Calculated properties

| crystal | case | theory | remark | result |
|---|---|---|---|---|
| gas-phase ligand exchange MoO2(acac)2 + SiH2Cl2 → MoO2(acac)Cl + SiH2ClOC(CH3)(CHC(CH3)(O)) | acac: acetylacetonate | PBE0-D3(BJ)//ωB97X-D3(BJ) | not checked against measurements; part of the path wasn't followed, so the barrier may be higher | activation enthalpy at 298 K (from separated reactants, singlet path) 77.3 kJ/mol |
| the gas-phase silylation ScBr3 + Si2Cl6 → Sc(SiCl3)Br2 + SiBrCl3 | - | PW6B95-D3(BJ)//ωB97X-D3(BJ) | not checked against measurements; the saddle lies below the separated products | activation enthalpy at 298 K (from separated reactants, singlet path) 48.2 kJ/mol |
| metathesis reaction MoHCl₄ + SiH₄ → MoH₂Cl₃ + SiH₃Cl in the gas phase | - | ωB97M-V//ωB97X-D3(BJ) (ωB97X-V for some structures) | not checked against measurements | activation enthalpy at 298 K (from separated reactants, doublet path) 37.5 kJ/mol |
| metathesis reaction WHCl₄ + SiH₄ → WH₂Cl₃ + SiH₃Cl in the gas phase | - | PW6B95-D3(BJ)//ωB97X-D3(BJ) (ωB97X-V for some structures) | not checked against measurements; strong spin-orbit coupling is left out | activation enthalpy at 298 K (from separated reactants, doublet path) 34.2 kJ/mol |
| gas-phase conversion of BBr₃ to BBr₂OOH via protonolysis by H₂O₂ with release of HBr | - | r2SCAN-D4//ωB97X-D3(BJ) | the same calculation in ωB97M-V missed its lab check on activation energies | activation enthalpy at 298 K (from separated reactants, singlet path) 18.8 kJ/mol |
| the gas-phase protolysis Ta(CH3)Cl2I2 + HI → TaCl2I3 + CH4 | - | r2SCAN-D4//ωB97X-D3(BJ) | the same calculation in ωB97M-V missed its lab check on activation energies | activation enthalpy at 298 K (from separated reactants, singlet path) 27.6 kJ/mol |
| gas-phase conversion of ZrCl₄ to Zr(CH₃S)Cl₃ via protonolysis by CH₃SH with release of HCl | - | CCSD(T)//ωB97X-D3(BJ) | the same calculation in ωB97M-V missed its lab check on activation energies; its basis overbinds saddles with such heavy atoms, so the barrier is probably too low | activation enthalpy at 298 K (from separated reactants, singlet path) 59.0 kJ/mol |
| gas-phase protolysis Mo(CH2CHCH2)Cp(CO)2 + HN(CH3)2 → Mo(N(CH3)2)Cp(CO)2 + CH3CHCH2 | - | PBE0-D3(BJ)//ωB97X-D3(BJ) | the same calculation in ωB97M-V missed its lab check on activation energies | activation enthalpy at 298 K (from separated reactants, singlet path) 95.8 kJ/mol |
| gas-phase protolysis Ir(CH2CHCHCH2)Cp + HCOOH → Ir(CH2CHCHCH2)(HCOO) + CpH | - | PBE0-D3(BJ)//ωB97X-D3(BJ) | the same calculation in ωB97M-V missed its lab check on activation energies; the saddle lies below the separated products | activation enthalpy at 298 K (from separated reactants, singlet path) 126.6 kJ/mol |
| gas-phase protolysis MgCp2 + HCl → MgCpCl + CpH | - | PW6B95-D3(BJ)//ωB97X-D3(BJ) | the same calculation in ωB97M-V missed its lab check on activation energies; a lower saddle may exist | activation enthalpy at 298 K (from separated reactants, singlet path) 17.9 kJ/mol |
| gas-phase conversion of W(CH₃)₆ to W(CH₃)₅Cl via protonolysis by HCl with release of CH₄ | - | PW6B95-D3(BJ)//ωB97X-D3(BJ) | the same calculation in ωB97M-V missed its lab check on activation energies | activation enthalpy at 298 K (from separated reactants, singlet path) 25.5 kJ/mol |
| Ni(dmap)2 + OH → Ni(CH₃N(CH₂)CH₂CH(CH₃)O)(dmap) + H₂O in the gas phase | dmap: 1-dimethylamino-2-propoxide | ωB97M-V//ωB97X-D3(BJ) (ωB97X-V for some structures) | this method missed its lab check on activation energies | activation enthalpy at 298 K (from separated reactants, doublet path) -34.0 kJ/mol |
| gas-phase conversion of Hf(OH)I₃ to Hf(OH)₂I₂ via protonolysis by H₂O with release of HI | - | CCSD(T)//ωB97X-D3(BJ) | the same calculation in ωB97M-V missed its lab check on activation energies; its basis overbinds saddles with such heavy atoms, so the barrier is probably too low | activation enthalpy at 298 K (from separated reactants, singlet path) 21.7 kJ/mol |
| reaction of gaseous PtH(CH₃)(cod) with BH₃ to give PtH₂(cod) and BH₂CH₃ | cod: 1,5-cyclooctadiene | PBE0-D3(BJ)//ωB97X-D3(BJ) | not checked against measurements | activation enthalpy at 298 K (from separated reactants, singlet path) -28.8 kJ/mol |
| protolysis reaction RuCl₄(g) + (CH₃)₂NNH₂(g) → Ru(CH₃N(CH₃)NH)Cl₃(g) + HCl(g) | - | ωB97M-V//ωB97X-D3(BJ) | this method missed its lab check on activation energies; the saddle lies below the separated products; a ground state's spin is unsure | activation enthalpy at 298 K (from separated reactants, singlet path) -74.0 kJ/mol |
| metathesis reaction NiHCl + SiH₄ → NiH₂ + SiH₃Cl in the gas phase | - | PBE0-D3(BJ)//ωB97X-D3(BJ) | not checked against measurements; the saddle lies below the separated products | activation enthalpy at 298 K (from separated reactants, triplet path) 35.3 kJ/mol |
| protolysis reaction Ga(CH₃)₃(g) + HN(CH₃)₂(g) → Ga(N(CH₃)₂)(CH₃)₂(g) + CH₄(g) | - | PBE0-D3(BJ)//ωB97X-D3(BJ) | the same calculation in ωB97M-V missed its lab check on activation energies | activation enthalpy at 298 K (from separated reactants, singlet path) 42.9 kJ/mol |
| the gas-phase ligand exchange MoH3Cl2 + SiH4 → MoH4Cl + SiH3Cl | - | PBE0-D3(BJ)//ωB97X-D3(BJ) | not checked against measurements; the saddle lies below the separated products; a lower saddle may exist | activation enthalpy at 298 K (from separated reactants, doublet path) 50.7 kJ/mol |
| gas-phase abstraction Cu(hfac)(cod) + H → Cu(cyclo[CH2CH2CHCHCH2CHCHCH])(hfac) + H2 | cod: 1,5-cyclooctadiene, hfac: hexafluoroacetylacetonate | PBE0-D3(BJ)//ωB97X-D3(BJ) | the same calculation in ωB97M-V missed its lab check on activation energies | activation enthalpy at 298 K (from separated reactants, doublet path) 2.4 kJ/mol |
| the gas-phase ligand exchange InCl3 + SiH2I2 → InCl2I + SiH2ClI | - | ωB97M-V//ωB97X-D3(BJ) | not checked against measurements | activation enthalpy at 298 K (from separated reactants, singlet path) 23.0 kJ/mol |
| gas-phase conversion of BCl₃ to BCl₂OC(CH₃)(O) via protonolysis by CH₃C(O)OH with release of HCl | - | r2SCAN-D4//ωB97X-D3(BJ) | the same calculation in ωB97M-V missed its lab check on activation energies; the saddle lies below the separated products | activation enthalpy at 298 K (from separated reactants, singlet path) -31.2 kJ/mol |
| the gas-phase addition RuO4 + HF → RuO3(OH)F | - | r2SCAN-D4//ωB97X-D3(BJ) | not checked against measurements | activation enthalpy at 298 K (from separated reactants, singlet path) 82.1 kJ/mol |
| gas-phase abstraction Pt(CH3)3Cp + O → Pt(CH2)(CH3)2Cp + OH | - | r2SCAN-D4//ωB97X-D3(BJ) | the same calculation in ωB97M-V missed its lab check on activation energies; the saddle lies below the separated products | activation enthalpy at 298 K (from separated reactants, triplet path) -44.6 kJ/mol |
| the gas-phase protolysis InCp + HI → InI + CpH | - | r2SCAN-D4//ωB97X-D3(BJ) | the same calculation in ωB97M-V missed its lab check on activation energies | activation enthalpy at 298 K (from separated reactants, singlet path) 17.3 kJ/mol |
| gas-phase conversion of NbF₂I₃ to NbFI₄ via protonolysis by HI with release of HF | - | PBE0-D3(BJ)//ωB97X-D3(BJ) | the same calculation in ωB97M-V missed its lab check on activation energies | activation enthalpy at 298 K (from separated reactants, singlet path) 42.9 kJ/mol |
| the gas-phase ligand exchange SiH(N(CH3)2)3 + Si2H6 → SiH2(N(CH3)2)2 + CH3N(CH3)SiH2SiH3 | - | PW6B95-D3(BJ)//ωB97X-D3(BJ) | not checked against measurements | activation enthalpy at 298 K (from separated reactants, singlet path) 82.8 kJ/mol |
| gas-phase conversion of SiH₂ClN(CH₃)₂ to SiHCl₂N(CH₃)₂ via protonolysis by HCl with release of H₂ | - | CCSD(T)//ωB97X-D3(BJ) | the same calculation in ωB97M-V missed its lab check on activation energies | activation enthalpy at 298 K (from separated reactants, singlet path) 136.2 kJ/mol |
| gas-phase protolysis Pt(MeCp)(CH3)3 + CH3SH → Pt(CH3S)(MeCp)(CH3)2 + CH4 | - | ωB97M-V//ωB97X-D3(BJ) | this method missed its lab check on activation energies | activation enthalpy at 298 K (from separated reactants, singlet path) 140.8 kJ/mol |
| gas-phase oxidative addition CuCp + SiH2Cl2 → Cu(SiH2Cl)CpCl | - | r2SCAN-D4//ωB97X-D3(BJ) | the same calculation in ωB97M-V missed its lab check on activation energies | activation enthalpy at 298 K (from separated reactants, singlet path) -96.6 kJ/mol |
| the gas-phase protolysis Cu(dmap)2 + CH3CH(CH3)OH → Cu(CH3CH(CH3)O)(dmap) + Hdmap | Hdmap: 1-dimethylamino-2-propanol, dmap: 1-dimethylamino-2-propoxide | PW6B95-D3(BJ)//ωB97X-D3(BJ) | the same calculation in ωB97M-V missed its lab check on activation energies; the saddle lies below the separated products | activation enthalpy at 298 K (from separated reactants, doublet path) -9.9 kJ/mol |
| gas-phase conversion of GeH₂(OCH₃)₂ to GeH(OCH₃)₃ via protonolysis by CH₃OH with release of H₂ | - | PW6B95-D3(BJ)//ωB97X-D3(BJ) | the same calculation in ωB97M-V missed its lab check on activation energies | activation enthalpy at 298 K (from separated reactants, singlet path) 136.3 kJ/mol |
| gas-phase CH₃CH₂I activation by Pt(PF₃)₃ through oxidative addition to yield Pt(C₂H₅)I(PF₃)₃ | - | PW6B95-D3(BJ)//ωB97X-D3(BJ) | the same calculation in ωB97M-V missed its lab check on activation energies; backside and radical paths weren't searched | activation enthalpy at 298 K (from separated reactants, singlet path) 97.9 kJ/mol |